β-silicon nitride, point defect Sb_N, charge -3, spin 1/2, on the N site with 3 Si at a mean 1.74 Å, about C1 symmetry, nucleus: Si with 3 N at 1.78 to 1.84 Å and 1 Sb at 2.49 Å, 2.49 Å from the atom with the most spin
functional: DD-PBE0 on HSE06 geometries
remark: this charge is never the stable one; the isotropic part lacks core polarization
isotropic hyperfine interaction with the ²⁹Si nucleus: -84.3 MHz
anisotropic HF interaction constant b for ²⁹Si (defined by A∥ = a + 2b): -14.7 MHz

monoclinic P21/c ZrO₂ co-doped with Sc (6.25%) and Mo (3.12%) on the cation sublattice, fully relaxed, single Zr₂₉Sc₂MoO₆₄ SQS
functional: DFT-PBEsol
tr(ε^S)/3 (static, relative): 21.3
minimum principal value of the static relative permittivity tensor at fixed strain: 17.2
ε_2^S (static, ε_1^S ≤ ε_2^S ≤ ε_3^S, principal values): 22.2
highest principal static relative permittivity at constant strain: 24.5

gaseous Ta2I10 in the saturated vapor over solid Ta2I10, molecular crystal, SG P-1, 1 f.u./primitive cell, hypothetical structure modeled on the Nb analog
functional: r2SCAN+rVV10//rev-vdW-DF2
remark: the same calculation in rev-vdW-DF2 missed its lab check on differences between like compounds; melting and decomposition are ignored; the crystal's vibrations may need more k-points
molar fraction at a saturation vapour pressure of 1 Torr: 1.8e-06

[Ni(C₆H₅O₃)(H₂O)₄]+ (solvent: water), octahedral, triplet, ligand bound by 1 carbonyl O and 1 phenolic O; ligand, in any protonation state: maltolate
functional: B3LYP-D4/C-PCM with 12 explicit outer waters
mean bond length from Ni to the ligand's phenolic O: 2.065 Å
mean bond length from Ni to the ligand's carbonyl O: 2.074 Å
average Ni–OH₂ bond length: 2.113 Å
number of hydrogen bonds donated to outer-sphere water molecules: 8
no. of H-bonds accepted from outer H₂O: 6